Calculated properties

According to DFT-PBEsol, AgCdVSO3 [#1] has a directionally averaged hole effective mass (harmonic mean) of 1.484 m₀.
According to N12-SX, CsKAuSb [Ama2] has a calculated electronic band gap of 1.74 eV.